{"formula": "Sc4GaSbN", "sg": "Cmcm, #63", "xc": "r2SCAN meta-GGA", "field gradient Vzz (Ga) [×10²¹ V/m²]": -1.84, "field gradient's asymmetry (Ga)": 0.13, "quadrupole coupling size (Ga) [MHz]": 7.59, "highest NQR line (Ga) [MHz]": 3.81, "field gradient Vzz (Sb) [×10²¹ V/m²]": -5.19, "field gradient's asymmetry (Sb)": 0.23}
{"formula": "RbPuSeS", "sg": "R3m", "xc": "r2SCAN+rVV10", "field gradient Vzz (S) [×10²¹ V/m²]": -0.59, "field gradient's asymmetry (S)": 0.23, "quadrupole coupling size (S) [MHz]": 0.988, "highest NQR line (S) [MHz]": 0.498}
{"formula": "Sc3MnIn3Ge2", "sg": "P-62m, #189", "xc": "r2SCAN meta-GGA", "field gradient Vzz (Ge) [×10²¹ V/m²]": -7.54, "field gradient's asymmetry (Ge)": 0.00, "quadrupole coupling size (Ge) [MHz]": 35.7, "highest NQR line (Ge) [MHz]": 5.96}
{"formula": "La2Zn2In3", "sg": "Cmcm, #63", "xc": "r2SCAN meta-GGA", "field gradient Vzz (Zn) [×10²¹ V/m²]": -2.80, "field gradient's asymmetry (Zn)": 0.51, "quadrupole coupling size (Zn) [MHz]": 8.27, "highest NQR line (Zn) [MHz]": 2.37}